Simulation summary

* CaCu5-type YNi5: r²SCAN hyperbolic bandwidth 0.00 eV, mean imaginary dielectric constant ε₂ due to interband transitions at wavelengths of 800 to 2500 nm 45
* Y6AsP3Se2 (space group C2/m): r²SCAN hyperbolic bandwidth 0.00 eV, mean imaginary dielectric constant ε₂ due to interband transitions at wavelengths of 800 to 2500 nm 1.3
* CaY2Rh3 (space group P4/mmm): r²SCAN hyperbolic bandwidth 0.00 eV, mean imaginary dielectric constant ε₂ due to interband transitions at wavelengths of 800 to 2500 nm 28
* TbNi3Ga2 (space group P6/mmm): r²SCAN hyperbolic bandwidth 0.00 eV, mean imaginary dielectric constant ε₂ due to interband transitions at wavelengths of 800 to 2500 nm 37
* FeCo4 (space group I4/mmm): r²SCAN hyperbolic bandwidth 0.00 eV, mean imaginary dielectric constant ε₂ due to interband transitions at wavelengths of 800 to 2500 nm 22
* La8Sb3AsTe4 (space group R-3m): r2SCAN+rVV10 hyperbolic bandwidth 0.00 eV, mean imaginary dielectric constant ε₂ due to interband transitions at wavelengths of 800 to 2500 nm 1.7
* Nb2PtAu (space group I4/mmm): r²SCAN hyperbolic bandwidth 0.00 eV, mean imaginary dielectric constant ε₂ due to interband transitions at wavelengths of 800 to 2500 nm 41
* Sr2Pt4ZnSi3 (space group P-4m2): r²SCAN hyperbolic bandwidth 0.00 eV, mean imaginary dielectric constant ε₂ due to interband transitions at wavelengths of 800 to 2500 nm 39
* Y2Zn5Ge (space group Cmcm): r²SCAN hyperbolic bandwidth 0.00 eV, mean imaginary dielectric constant ε₂ due to interband transitions at wavelengths of 800 to 2500 nm 36
* Sr2Cu4AlGe3 (space group P-4m2): r²SCAN hyperbolic bandwidth 0.00 eV, mean imaginary dielectric constant ε₂ due to interband transitions at wavelengths of 800 to 2500 nm 26
* HfNiGe2 (space group P4/nmm): r²SCAN hyperbolic bandwidth 0.00 eV, mean imaginary dielectric constant ε₂ due to interband transitions at wavelengths of 800 to 2500 nm 51
* Ni2RuIrAl4 (space group R-3m): r²SCAN hyperbolic bandwidth 0.00 eV, mean imaginary dielectric constant ε₂ due to interband transitions at wavelengths of 800 to 2500 nm 24
* CoPt2S4 (space group Imma): r²SCAN hyperbolic bandwidth 0.00 eV, mean imaginary dielectric constant ε₂ due to interband transitions at wavelengths of 800 to 2500 nm 14
* La2YMgN (space group P4/mmm): r2SCAN+rVV10 hyperbolic bandwidth 0.00 eV, mean imaginary dielectric constant ε₂ due to interband transitions at wavelengths of 800 to 2500 nm 21
* Sc4Pt2Ag3 (space group P-3m1): r²SCAN hyperbolic bandwidth 0.00 eV, mean imaginary dielectric constant ε₂ due to interband transitions at wavelengths of 800 to 2500 nm 45
* PtBi2Se (space group R-3m): r2SCAN+rVV10 hyperbolic bandwidth 0.00 eV, mean imaginary dielectric constant ε₂ due to interband transitions at wavelengths of 800 to 2500 nm 38
* Mg3Rh5B2 (space group P4/mbm): r²SCAN hyperbolic bandwidth 0.00 eV, mean imaginary dielectric constant ε₂ due to interband transitions at wavelengths of 800 to 2500 nm 29
* YScMg (space group Cmcm): r²SCAN hyperbolic bandwidth 0.00 eV, mean imaginary dielectric constant ε₂ due to interband transitions at wavelengths of 800 to 2500 nm 31
* Mg2Rh5B4 (space group Fmmm): r²SCAN hyperbolic bandwidth 0.00 eV, mean imaginary dielectric constant ε₂ due to interband transitions at wavelengths of 800 to 2500 nm 26
* Sc2Rh2Ga3Ge (space group Cm): r²SCAN hyperbolic bandwidth 0.00 eV, mean imaginary dielectric constant ε₂ due to interband transitions at wavelengths of 800 to 2500 nm 27
* La6Mg5Al (space group Cmmm): r²SCAN hyperbolic bandwidth 0.00 eV, mean imaginary dielectric constant ε₂ due to interband transitions at wavelengths of 800 to 2500 nm 33
* SrRhGa3 (space group I4mm): r²SCAN hyperbolic bandwidth 0.00 eV, mean imaginary dielectric constant ε₂ due to interband transitions at wavelengths of 800 to 2500 nm 43
* Y3Pd4Sn (space group Pm): r²SCAN hyperbolic bandwidth 0.00 eV, mean imaginary dielectric constant ε₂ due to interband transitions at wavelengths of 800 to 2500 nm 38
* Pd5GeP (space group P4/mmm): r²SCAN hyperbolic bandwidth 0.00 eV, mean imaginary dielectric constant ε₂ due to interband transitions at wavelengths of 800 to 2500 nm 31